Computed values

Ca2CuSnN (P4/mmm, #123) by MACE-MPA-0 (machine-learned potential) → GH 28.48 GPa, E_Hill 71.76 GPa, elastic stiffness c11 84.19 GPa, elastic stiffness c12 13.78 GPa, elastic stiffness c13 28.97 GPa, elastic stiffness c33 167.1 GPa
Ta2Mn3Be (R-3m, #166) by MACE-MPA-0 (machine-learned potential) → GH 56.87 GPa, E_Hill 155.3 GPa, elastic stiffness c11 276.4 GPa, elastic stiffness c12 175.1 GPa, elastic stiffness c13 129.9 GPa, elastic stiffness c33 304.9 GPa
Mg3Hg2ZnS6 (P3m1, #156) by PET-MAD-S 1.6 (machine-learned potential) → GH 19.04 GPa, E_Hill 51.58 GPa, elastic stiffness c11 87.84 GPa, elastic stiffness c12 44.88 GPa, elastic stiffness c13 40.45 GPa, elastic stiffness c33 103.8 GPa
NaCuF2 (R-3m, #166) by PBEsol → GH 11.66 GPa, E_Hill 31.69 GPa, elastic stiffness c11 37.69 GPa, elastic stiffness c12 20.35 GPa, elastic stiffness c13 38.24 GPa
NaLiBaSnO4 (I-4, #82) by MACE-MPA-0+D3(BJ) (machine-learned potential) → GH 29.59 GPa, E_Hill 77.66 GPa, highest Γ-point phonon frequency of the simulation cell 605.7 cm-1, ΔH_mix relative to Li2BaSnO4 (I-42m) and Na2BaSnO4 (I-42m) -14.47 meV atom⁻¹, polycrystalline Poisson's ratio ν (Hill average) 0.312, polycrystalline longitudinal sound velocity 4.731 km/s
LiSc3Pd4 (Im-3m, #229) by PET-OMAD-S (machine-learned potential) → GH 28.62 GPa, E_Hill 78.52 GPa, highest Γ-point phonon frequency of the simulation cell 334.6 cm-1, ΔH_mix relative to ScPd (Pm-3m) and LiPd (Pm-3m) -23.63 meV atom⁻¹, polycrystalline Poisson's ratio ν (Hill average) 0.372, polycrystalline longitudinal sound velocity 4.430 km/s
Lu6TaO12 (R-3, #148) by MACE-MPA-0 (machine-learned potential) → GH 69.41 GPa, E_Hill 181.3 GPa, elastic stiffness c11 242.8 GPa, elastic stiffness c12 114.5 GPa, elastic stiffness c13 99.91 GPa, elastic stiffness c33 288.6 GPa
OsAlO4 (P21/c, #14) by CHGNet 0.3.0 (machine-learned potential) → GH 63.32 GPa, E_Hill 170.1 GPa, polycrystalline Poisson's ratio ν (Hill average) 0.343, polycrystalline longitudinal sound velocity 5.892 km/s, vt (polycrystal) 2.882 km/s, Debye temperature from elastic wave velocities 444.2 K
Li2MgZnSb2 (P-4m2, #115) by PET-OMat-S (machine-learned potential) → GH 24.05 GPa, E_Hill 59.71 GPa, elastic stiffness c11 72.16 GPa, elastic stiffness c12 17.74 GPa, elastic stiffness c13 25.05 GPa, elastic stiffness c33 66.16 GPa
Be2Zn2SeS3 (C2, #5) by PET-OMAD-S (machine-learned potential) → GH 44.44 GPa, E_Hill 112.4 GPa, polycrystalline Poisson's ratio ν (Hill average) 0.265, polycrystalline longitudinal sound velocity 5.957 km/s, vt (polycrystal) 3.368 km/s, Debye temperature from elastic wave velocities 432.4 K
Al2NP (P3m1, #156) by PBEsol → GH 53.60 GPa, E_Hill 139.5 GPa, elastic stiffness c11 188.1 GPa, elastic stiffness c12 70.20 GPa, elastic stiffness c13 78.25 GPa, elastic stiffness c33 227.8 GPa
MoNi2 (Cmcm, #63) by MACE-MPA-0 (machine-learned potential) → GH 80.79 GPa, E_Hill 217.7 GPa, polycrystalline Poisson's ratio ν (Hill average) 0.348, polycrystalline longitudinal sound velocity 6.041 km/s, vt (polycrystal) 2.920 km/s, Debye temperature from elastic wave velocities 421.4 K
GaAlBAs3 (P3m1, #156) by PBEsol → GH 50.07 GPa, E_Hill 124.9 GPa, elastic stiffness c11 146.3 GPa, elastic stiffness c12 44.80 GPa, elastic stiffness c13 42.20 GPa
SrOsRuO6 (P312, #149) by MACE-MPA-0 (machine-learned potential) → GH 31.64 GPa, E_Hill 83.62 GPa, highest Γ-point phonon frequency of the simulation cell 583.6 cm-1, ΔH_mix relative to SrRu2O6 (P-31m) and SrOs2O6 (P-31m) -21.85 meV atom⁻¹, polycrystalline Poisson's ratio ν (Hill average) 0.321, polycrystalline longitudinal sound velocity 4.474 km/s
Zn2CdHgS4 (P-42m, #111) by PET-OMat-S (machine-learned potential) → GH 24.18 GPa, E_Hill 63.84 GPa, highest Γ-point phonon frequency of the simulation cell 288.8 cm-1, ΔH_mix relative to Cd3HgS4 (P-43m) and Zn3HgS4 (P-43m) 5.804 meV atom⁻¹, polycrystalline Poisson's ratio ν (Hill average) 0.320, polycrystalline longitudinal sound velocity 4.225 km/s
thallium(I) nitrate (R3m, #160) by SevenNet-0 (machine-learned potential) → GH 4.53 GPa, E_Hill 12.40 GPa, elastic stiffness c11 35.02 GPa, elastic stiffness c12 21.64 GPa, elastic stiffness c13 11.64 GPa, elastic stiffness c33 12.53 GPa